Calculated properties

With DFT (PBE), we obtain for a neutral niobium-on-vanadium antisite in niobium vanadium nitride (NbVN<sub>2</sub>) (space group Pmma, #51) (32-atom cell, chemical potentials of the pure elements) a formation energy E<sub>f</sub> of -0.16 eV.
Calculations on a neutral P-on-Nb antisite (next to 6 P) in NbPBr (space group P-6m2) (under -0.75% of biaxial strain in the (0001) plane, 24-atom cell, from the pure elements) with DFT-LDA (remark: doubtful: it includes the strain energy of another functional's geometry) yield a formation energy E<sub>f</sub> of 2.04 eV.
Calculations on a neutral Hf vacancy in rock-salt HfN (space group Fm-3m) (32-atom cell, N-rich) with PET-MAD-S 1.6 (machine-learned potential) yield a formation energy E<sub>f</sub> of -2.18 eV.
Calculations on neutral interstitial copper in Cu (space group I4/mmm, #139) ((001) biaxial strain ε = -0.8%, 27-atom cell, relative to the pure elements) with PET-MAD-S 1.6 (machine-learned potential) yield a formation energy E<sub>f</sub> of 4.48 eV.
With PET-OMat-S (machine-learned potential), we obtain for a neutral vacancy on the nitrogen sublattice (next to 6 Zr) in Hf<sub>2</sub>Zr<sub>2</sub>CN<sub>3</sub> (space group R-3m, #166) (32-atom cell, chemical potentials of the pure elements) a formation energy E<sub>f</sub> of 3.42 eV.
With PBE+D3, we obtain for a neutral Se vacancy in Cd2HgS2Se (space group P3m1) (under +1.6% of biaxial strain in the (0001) plane (on the ordered crystal's own axes), 24-atom cell, from the pure elements) (remark: doubtful: it includes the strain energy of another functional's geometry) a formation energy E<sub>f</sub> of 1.59 eV.
Calculations on a neutral indium-on-gallium antisite (site 1 of 3) in indium gallium arsenide (InGaAs<sub>2</sub>) (space group P1, #1) (24-atom cell, chemical potentials of the pure elements) with PBE+D3(BJ) (remark: doubtful: it includes the strain energy of another functional's geometry) yield a formation energy E<sub>f</sub> of 0.35 eV.
With WC, we obtain for a neutral vacancy on the niobium sublattice in vanadium tantalum niobium carbide (VTaNbC<sub>3</sub>) (space group P3m1, #156) (24-atom cell, chemical potentials of the pure elements) (remark: doubtful: it includes the strain energy of another functional's geometry) a formation energy E<sub>f</sub> of 4.94 eV.
Calculations on a neutral vacancy on the oxygen sublattice (next to 6 Mg) in magnesium zinc oxide (Mg<sub>3</sub>Zn<sub>2</sub>O<sub>5</sub>) (space group R-3m, #166) (40-atom cell, chemical potentials of the pure elements) with DFT (PBEsol) yield a formation energy E<sub>f</sub> of 6.83 eV.
With DFT (PBEsol), we obtain for a neutral vacancy on the oxygen sublattice (site 3 of 6) in potassium tantalum niobium oxide (K<sub>3</sub>TaNb<sub>2</sub>O<sub>9</sub>) (space group P4mm, #99) (30-atom cell, chemical potentials of the pure elements) (remark: doubtful: it includes the strain energy of another functional's geometry) a formation energy E<sub>f</sub> of 5.94 eV.
With PET-OMat-S (machine-learned potential), we obtain for a neutral vacancy on the nitrogen sublattice (site 2 of 4) in titanium molybdenum nitride (TiMoN<sub>2</sub>) (space group P3m1, #156) (32-atom cell, chemical potentials of the pure elements) a formation energy E<sub>f</sub> of 1.38 eV.
With PET-OMat-S (machine-learned potential), we obtain for a neutral vacancy on the germanium sublattice (5-fold site) in a sheet of Ge<sub>2</sub>SSe (36-atom cell, chemical potentials of the pure elements) (remark: doubtful: it relaxed to a cell whose proportions differ from the given one's by over 8%) a formation energy E<sub>f</sub> of 1.05 eV.
With DFT-LDA, we obtain for a neutral Ge vacancy (site 1 of 4) in Ge7Si3 (space group Cm) (30-atom cell, Ge-rich) (remark: doubtful: it includes the strain energy of another functional's geometry) a formation energy E<sub>f</sub> of 2.66 eV.
Calculations on a neutral gallium-on-indium antisite (site 2 of 2) in indium gallium aluminum phosphide (In<sub>2</sub>GaAlP<sub>4</sub>) (space group R3m, #160) (32-atom cell, chemical potentials of the pure elements) with DFT (r2SCAN) yield a formation energy E<sub>f</sub> of -0.32 eV.
With MACE-MPA-0 (machine-learned potential), we obtain for neutral oxygen at an interstitial site in Sn<sub>2</sub>S<sub>3</sub>Te (space group Ima2, #46) (24-atom cell, chemical potentials of the pure elements) a formation energy E<sub>f</sub> of -1.25 eV.
With r2SCAN+D3(BJ), we obtain for a neutral vacancy on the aluminum sublattice in aluminum nitride (AlN) (36-atom supercell at +1% equibiaxial strain parallel to (0001), Al-rich growth conditions) (remark: doubtful: it includes the strain energy of another functional's geometry) a formation energy E<sub>f</sub> of 9.69 eV.